First-principles data

Si at the Σ3 (111)[1-10] symmetric tilt grain boundary in fcc Rh, one solute atom per 0.75 nm² by DFT (PBEsol) (remark: the same calculation in r2SCAN missed its lab check) → segregation energy from a substitutional site in bulk Rh (negative if bound) (most stable site) -0.07 eV
Al-substituted rutile TiO₂ (8-f.u. supercell, 2 Al_Ti, 1 oxygen vacancy), lowest arrangement found, (101) film strained 50% of the way to the lattice of MoO2, space group P1 by r2SCAN+rVV10 (remark: not checked against measurements) → share of O in the valence band edge 0.97, share of Ti in the conduction band edge 0.89, share of O in the conduction band edge 0.09
amorphous oxide with a metal composition of In:Ga:Zn = 1:2:1, Zn atom (neighbours O at 1.86, 1.96, 2.05, 2.21 and 2.31 Å; nearest metal Ga at 2.84 Å), undefected host, quenched structure no. 1 by r2SCAN ΔSCF (remark: not checked against measurements; a learned potential made the glass) → core-level Zn 2p binding-energy shift (relative to its element's mean in the defect-free film) -0.16 eV
baddeleyite (ZrO₂), pair made of carbon incorporated on the oxygen sublattice and carbon incorporated on the oxygen sublattice, -2 charge state, on two oxygen sites, the first with 4 zirconium neighbors at 2.15–2.27 Å, the second with 3 at 2.05–2.16 Å by DFT (r2SCAN) (remark: such values missed their lab check) → initial-state O 1s binding-energy shift from the perfect crystal (one atom 3.4 Å from the defect's centre, the lower in value of 2 sorts there) -0.34 eV, initial-state O 1s binding-energy shift from the perfect crystal (one atom 3.4 Å from the defect's centre, the higher in value of 2 sorts there) -0.22 eV, initial-state O 1s binding-energy shift from the perfect crystal (one atom 3.6 Å from the defect's centre) -0.34 eV, initial-state O 1s binding-energy shift from the perfect crystal (one atom 4.6 Å from the defect's centre) -0.49 eV, initial-state O 1s binding-energy shift from the perfect crystal (one atom 5.2 Å from the defect's centre) -0.65 eV, initial-state O 1s binding-energy shift from the perfect crystal (one atom 5.3 Å from the defect's centre) -0.55 eV
the reaction TaI5* + H* → TaI4* + HI* on Si-terminated TaSi2(10-12) by optB88-vdW//rev-vdW-DF2 (remark: the same calculation in rev-vdW-DF2 missed its lab check; the barrier may be far too high, as the path may not begin at the reactant's lowest pose; only an estimate, as no saddle converged) → activation barrier from the separately adsorbed reactants 2.32 eV
bare Ru(0001), reaction Hf(NO3)4 → HfN4O12* (with its ring open) at a full inhibitor layer of acetylacetone (enol) (bound by Hacac → C5H7O2* + ½ H2; 2.5 per nm²), less one molecule per cell,, 1.57 nm² cell, gas at 10 Pa by transition-state theory on rev-vdW-DF2//r2SCAN+rVV10 (remark: not checked against measurements; other bonds change too; with estimated vibrations) → log10 of the net rate per site in s⁻¹, ignoring competing reactions (150 °C) 4.1, log10 of the net rate per site in s⁻¹, ignoring competing reactions (250 °C) 4.0, log10 of the net rate per site in s⁻¹, ignoring competing reactions (350 °C) 4.0
O vacancy in a stack of amorphous HfO2 and amorphous SiO2 between TiN(001) electrodes with 1.7 more O per nm², 6.5 Å from the electrode's outer plane at interface 2 (with the amorphous SiO2), in the amorphous SiO2, at a site bonded to 2 Si, 8.6×10¹³ per cm² by hybrid DFT (HSE06) (remark: one site in one model) → charge state at the electrode's Fermi level 0.00 e, number of Bader electrons that the electrode gains from the defect -0.01, shortest distance across the vacancy, Si-Si 2.42 Å
the gas-phase abstraction Co(tmeda)Cl2 + H → Co(CH3N(CH3)CH2CHN(CH3)CH3)Cl2 + H2, tmeda: tetramethylethylenediamine by r2SCAN-D4//ωB97X-D3(BJ) (remark: the same calculation in ωB97M-V missed its lab check on transition metals' reaction enthalpies; spin-contaminated) → reaction enthalpy at 298 K -77.1 kJ/mol
Sn₂La in Cmmm, orthorhombic, r2SCAN cell and atomic positions, with b > c > a by DFT (r2SCAN) → mean Fermi velocity 6.84 ×10⁵ m/s
bare TiN(100), reaction EtOH → OEt* + H* (by O-H scission, with the H going to the surface's N; EtOH = ethanol), 1.16 nm² cell by r2SCAN+rVV10 (remark: this method missed its lab check on barriers) → activation barrier (from the adsorbed state) 0.35 eV, transition-state energy (relative to the separated reactants) -0.55 eV
4H-SiC in P63mc, C on Si's site next to interstitial H, 4H polytype, charge 0, spin 1/2, on the hexagonal site of Si, about Cs symmetry, nucleus: C with 1 C at 1.57 Å and 3 Si at 1.91 to 2.00 Å, 1.57 Å from the atom with the most spin by PBEsol on HSE06 geometries → isotropic ¹³C hyperfine coupling a -14.0 MHz, axial ¹³C hyperfine coupling b (A∥ = a + 2b) -1.04 MHz, net spin on the atom (in its Voronoi cell) 0.014 electrons
Cl_O defect in a-In-Ga-Zn-O with a cation ratio of In:Ga:Zn = 1:3:2, O site with d(O–Ga) = 1.89 Å and d(O–Zn) = 1.99, 1.99, 2.00 Å in the defect-free cell by hybrid DFT (HSE06) (remark: a learned potential made the glass; not checked against measurements; one site in one model; the ion has left its site, so it's more like an interstitial near a neutral vacancy; includes a lasting rearrangement of the glass) → transition level below conduction band (+1/-1) -0.71 eV
gaseous Hf(OEt), name: ethoxohafnium by ωB97M-V//ωB97X-D3(BJ) (remark: spin-contaminated) → Hf 5d share of the orbital emptied by vertical ionization 91 %, share of the orbital emptied by vertical ionization that lies outside the free atoms' occupied shells 9 %, root-mean-square radius of the orbital emptied by vertical ionization 1.4 Å
α-quartz GeO₂, magnesium incorporated on the germanium sublattice, charge -2, atom: Ge with 4 O at 1.69 to 1.79 Å, 3.2 Å from the defect by HSE06 ΔSCF on r2SCAN geometries (remark: such values missed their lab check) → core-level Ge 2p binding-energy shift (relative to the perfect crystal) -1.87 eV
short-circuited SrIrO₃/BaTiO₃/SrIrO₃ (001) capacitor with a tetragonal P4mm film and SrO-terminated electrodes, thickness 17 cation planes, terminated by TiO₂, SrIrO₃ in the cubic perovskite structure strained to match the ferroelectric, abrupt junctions, single-domain state by r2SCAN+rVV10 (remark: not checked against measurements) → out-of-plane zero-field polarization of the structure in the film's middle 25.7 μC/cm², electric displacement field in the film's middle 24.7 μC/cm², out-of-plane strain in the film's middle (relative to the bulk at the same in-plane lattice) -0.8 %, mean out-of-plane polar cation-anion offset in the bulk 0.14 Å
initially clean Si(111)-(2×2) adatom–rest-atom surface after adsorption of 1.3 H atoms per nm², simulation cell with a 1.53 nm² cross-section parallel to the surface by RPBE//r2SCAN+rVV10 (remark: r2SCAN+rVV10 missed its lab check on level shifts) → shift of the vacuum level from the unmodified surface (against the potential deep in the slab) -0.05 eV